Crystal	Symmetry	Case	Method	Remark	Result
KGeON	Pca21	-	DFT (r2SCAN)	-	formation enthalpy -1.17 eV per atom
MoTaB4	P6/mmm, no. 191	-	DFT (r2SCAN)	-	volume per atom 8.9 Å³ per atom
Ca2Ba2As2O	I4/mmm, no. 139	-	r2SCAN+rVV10	-	density 4.65 g/cc; ΔE vs. competing phases -70 meV atom⁻¹; E_coh 4.55 eV per atom
LiTlO	P3m1	-	DFT (r2SCAN)	-	net spin moment 0.00 μ_B/atom
LiKGeF6	R3, no. 146	-	HSEsol	-	calculated band gap 8.92 eV
ThSiCl	P-3m1, no. 164	-	optB86b-vdW	-	calculated band gap 0.00 eV
VSr2I6	R-3, no. 148	-	DFT (PBE)	-	maximum local magnetic moment 2.65 Bohr magnetons; J_s 0.08 T; min(E_non-FM) − E_FM 0.0 meV per magnetic atom
LuY2O4Br	Cmcm	-	hybrid DFT (HSE06)	-	calculated direct band gap 5.93 eV; density 6.11 g/cc; ΔE vs. competing phases 7 meV atom⁻¹
Sc4GaAl	P-6m2	-	DFT (PBE)	-	formation enthalpy -0.42 eV per atom
Ta6TeSe2	C2/m	-	r2SCAN+rVV10	-	net spin moment 0.00 μ_B/atom
V2CN	P4/mmm, no. 123	non-spin-polarized	DFT (r2SCAN)	-	density 6.07 g/cc; E_coh 6.28 eV per atom; electronic density of states at the Fermi level N(E_F) 0.64 per eV per atom
AgPbAuO2	C2/c	-	hybrid DFT (HSE06)	-	calculated direct band gap 1.71 eV
TaFe2RbS4	Cm, no. 8	-	r2SCAN+rVV10	-	maximum local magnetic moment 2.81 Bohr magnetons; J_s 0.00 T; min(E_non-FM) − E_FM -27 meV per magnetic atom
MgMn2As2	P-3m1	double counting: following, kelvin: 600	PBEsol+DMFT at 600 K, paramagnetic	-	calculated paramagnetic-phase band gap from dynamical mean-field theory 1.1 eV; largest long-lived local moment of the paramagnet along a single axis from dynamical mean-field theory 4.6 Bohr magnetons; largest DMFT instantaneous on-site magnetic moment (z component) 4.63 Bohr magnetons
Ti2NaO4	P21/m, no. 11	-	r2SCAN+U	the magnetic order is undecided	maximum local magnetic moment 0.57 Bohr magnetons; J_s 0.13 T; min(E_non-FM) − E_FM 0.0 meV per magnetic atom
TaMo2B4	Immm	-	DFT (r2SCAN)	-	bulk modulus 322 GPa